[hybrid DFT (HSE06)] C in Fd-3m, Mg on C's site next to N on C's site, charge 0, spin 1/2, about Cs symmetry, nucleus: C with 4 C at 1.52 to 1.55 Å, 2.29 Å from the atom with the most spin: smallest-magnitude principal value of the ¹³C hyperfine tensor = 25.7 MHz, principal ¹³C hyperfine coupling constant of intermediate magnitude = 26.1 MHz, largest-magnitude principal component of the carbon-13 HFC tensor = 42.0 MHz, core spin-polarisation contribution to the ¹³C Fermi contact term = -5.16 MHz
[hybrid DFT (HSE06)] 3C-SiC in F-43m, Cr on Si's site, 3C polytype, charge +1, spin 1/2, about D2d symmetry, nucleus: C with 4 Si at 1.88 to 1.90 Å, 4.74 Å from the atom with the most spin, mean of 4 alike: smallest-magnitude principal value of the ¹³C hyperfine tensor = -0.69 MHz, principal ¹³C hyperfine coupling constant of intermediate magnitude = -0.80 MHz, largest-magnitude principal component of the carbon-13 HFC tensor = -2.18 MHz, core spin-polarisation contribution to the ¹³C Fermi contact term = 0.79 MHz
[hybrid DFT (HSE06)] polar orthorhombic HfO2 in No. 29, C_O–Si_Hf, charge -1, spin 1/2, on the O site with 4 Hf at a mean 2.18 Å, about C1 symmetry, nucleus: C with 1 Si at 1.86 Å and 3 Hf at 2.32 to 2.42 Å, part of the defect and with the most spin (remark: this charge is never the stable one; the electron may be partly the host's own): smallest-magnitude principal value of the ¹³C hyperfine tensor = -3.16 MHz, principal ¹³C hyperfine coupling constant of intermediate magnitude = -5.23 MHz, largest-magnitude principal component of the carbon-13 HFC tensor = 180 MHz, core spin-polarisation contribution to the ¹³C Fermi contact term = -71.2 MHz